{"formula": "non-crystalline InGaZnO4 formed by cooling at 270 kelvin per picosecond", "case": "Ga atom (neighbours O at 1.79, 1.89 and 1.90 Å; nearest metal Ga at 2.98 Å; 1.7 Å from the defect) with the most spin in its sphere at an O vacancy (charge +1; the missing O was bonded to 1 In, 1 Ga and 2 Zn; nearest metals Ga at 1.7 Å, In at 2.4 Å, Zn at 2.4 Å, Zn at 2.9 Å and Zn at 3.4 Å)", "xc": "HSE06 on r²SCAN geometries", "remark": "not checked against measurements; a learned potential made the glass; the structure isn't a minimum in HSE06; this method's Ga and In couplings were 30 to 70% too small in two measured radicals; the isotropic part lacks core polarization; this form is never the stable one in HSE06", "⁶⁹Ga isotropic hyperfine coupling constant [MHz]": 1501, "⁶⁹Ga principal HFCC (smallest in magnitude) [MHz]": 1434, "principal value of A(⁶⁹Ga) with the second-largest magnitude [MHz]": 1440, "⁶⁹Ga HFC tensor principal value of greatest magnitude [MHz]": 1627}
{"formula": "amorphous-phase SiO2", "case": "reaction Si-O + H2O → Si-OH + H-O of one molecule with one Si-O bond, in the activated complex for reaction at Si in 4-fold O coordination, cleaving a typical 1.62 Å bond to O that links 2 Si at an angle of 128°", "xc": "r²SCAN+rVV10", "remark": "a learned potential made the glass", "imaginary wavenumber ν̃‡ with the spectator glass atoms fixed [cm⁻¹]": 741, "distance of the departing oxygen atom from the attacked silicon atom [Å]": 1.91, "d(Si–O) between the attacked atom and the O from the molecule [Å]": 1.79, "r(O_mol···H_transferred) [Å]": 1.21, "O···H distance (leaving atom to transferred atom) [Å]": 1.19}
{"formula": "a-HfO2 with a surface OH coverage of 6.7 per nm²", "case": "tetrakis(ethylmethylamido)hafnium adsorbed on a full inhibitor layer of bis(dimethylamino)dimethylsilane (bound by SiMe2(NMe2)2 + H* → SiC4H12N* + C2H7N; 1.7 per nm²), less one molecule per cell,, 1.19 nm² of surface per supercell", "xc": "transition-state theory on ωB97M-V//r²SCAN+rVV10", "remark": "not checked against measurements; crowded by its periodic images; one patch of a glass that a learned potential made; with estimated vibrations", "Arrhenius activation energy of molecular desorption at 250 °C [eV]": 1.52, "log10 of the rate coefficient for molecular desorption in s⁻¹ at 150 °C": 2.3, "log10 of the rate coefficient for molecular desorption in s⁻¹ at 250 °C": 5.8, "log10 of the rate coefficient for molecular desorption in s⁻¹ at 350 °C": 8.1}